Simulation summary

compound, space group, method, remark, result
AgCaF5, "P21/c, No. 14", r2SCAN meta-GGA, -, calculated lowest direct bandgap 0.79 eV
NiRaH6, "R-3m, No. 166", HSE06 hybrid DFT, -, calculated lowest direct bandgap 3.60 eV; calculated band gap with SOC 3.41 eV; calculated minimum direct band gap with spin-orbit coupling 3.54 eV
Na2Mg2(C2O4)3·2H2O, "P21/c, No. 14", HSE06 hybrid DFT, -, calculated lowest direct bandgap 5.49 eV; calculated band gap with SOC 5.49 eV
ScCoCsTe3, "Cmcm, No. 63", HSE06 hybrid DFT, -, calculated lowest direct bandgap 1.68 eV; calculated band gap with SOC 1.58 eV
PbTl2Te2, "R-3m, No. 166", HSE06 hybrid DFT, -, calculated lowest direct bandgap 1.01 eV; calculated band gap with SOC 0.23 eV; calculated minimum direct band gap with spin-orbit coupling 0.23 eV
Ta2MgPb3O9, "P-3m1, No. 164", HSE06 hybrid DFT, -, calculated lowest direct bandgap 3.74 eV; calculated band gap with SOC 3.35 eV; calculated minimum direct band gap with spin-orbit coupling 3.35 eV
SrHfP2O8, "C2/c, No. 15", HSE06 hybrid DFT, -, calculated lowest direct bandgap 6.95 eV; calculated band gap with SOC 6.93 eV; calculated minimum direct band gap with spin-orbit coupling 6.93 eV
HgAs, "R-3m, No. 166", HSE06 hybrid DFT, -, calculated lowest direct bandgap 1.32 eV; calculated band gap with SOC 0.38 eV; calculated minimum direct band gap with spin-orbit coupling 1.21 eV
CuLiRb2H4, "Fddd, No. 70", HSE06 hybrid DFT, -, calculated lowest direct bandgap 3.18 eV; calculated band gap with SOC 3.17 eV
AgLi2P2O7, "C2/c, No. 15", HSE06 hybrid DFT, -, calculated lowest direct bandgap 2.44 eV
Y2DyTl3Se6, "C2/m, No. 12", HSE06 hybrid DFT, 4f levels left out, calculated lowest direct bandgap 2.25 eV; calculated band gap with SOC 1.67 eV; calculated minimum direct band gap with spin-orbit coupling 2.01 eV
BaLa2Te5O14, "C2/c, No. 15", HSE06 hybrid DFT, -, calculated lowest direct bandgap 4.75 eV; calculated band gap with SOC 4.48 eV; calculated minimum direct band gap with spin-orbit coupling 4.72 eV
AlNdGe2O7, "P21/c, No. 14", HSE06 hybrid DFT, 4f levels left out, calculated lowest direct bandgap 5.66 eV
NiCaRb2F6, "Fm-3m, No. 225", HSE06 hybrid DFT, -, calculated lowest direct bandgap 6.67 eV
C4H2Cl2N2, "P21/c, No. 14", HSE06 hybrid DFT, -, calculated lowest direct bandgap 4.89 eV; calculated band gap with SOC 4.89 eV
RuBi2O6, "C2/m, No. 12", HSE06 hybrid DFT, -, calculated lowest direct bandgap 1.38 eV